Computed values

According to PBEsol, quasi-harmonic to first order, TbZn (space group Pm-3m) has a linear thermal expansivity α averaged from 300 K to 1000 K using the PBEsol functional of 12.8 ×10⁻⁶ K⁻¹, a mean linear thermal expansivity at 300 K calculated with the PBEsol functional of 12.3 ×10⁻⁶ K⁻¹, a mode-averaged Grüneisen parameter at 300 K calculated with the PBEsol functional of 1.25 and an isochoric thermal pressure coefficient at 300 K calculated with the PBEsol functional of 2.40 MPa/K. At the PBEsol, quasi-harmonic to first order level, DyAs (dysprosium monoarsenide) (space group Fm-3m, cubic) shows a linear thermal expansivity α averaged from 300 K to 1000 K using the PBEsol functional of 10.0 ×10⁻⁶ K⁻¹, a mean linear thermal expansivity at 300 K calculated with the PBEsol functional of 9.7 ×10⁻⁶ K⁻¹ and a mode-averaged Grüneisen parameter at 300 K calculated with the PBEsol functional of 1.44. At the PBEsol, quasi-harmonic to first order level, skutterudite LaRu4P12 shows a linear thermal expansivity α averaged from 300 K to 1000 K using the PBEsol functional of 7.2 ×10⁻⁶ K⁻¹, a mean linear thermal expansivity at 300 K calculated with the PBEsol functional of 6.3 ×10⁻⁶ K⁻¹, a mode-averaged Grüneisen parameter at 300 K calculated with the PBEsol functional of 1.43 and an isochoric thermal pressure coefficient at 300 K calculated with the PBEsol functional of 3.30 MPa/K. According to PBEsol, quasi-harmonic to first order, Nb3B3C (space group Cmcm, orthorhombic) has a linear thermal expansivity α averaged from 300 K to 1000 K using the PBEsol functional of 6.5 ×10⁻⁶ K⁻¹, a mean linear thermal expansivity at 300 K calculated with the PBEsol functional of 5.1 ×10⁻⁶ K⁻¹, a mode-averaged Grüneisen parameter at 300 K calculated with the PBEsol functional of 1.57 and an isochoric thermal pressure coefficient at 300 K calculated with the PBEsol functional of 4.38 MPa/K.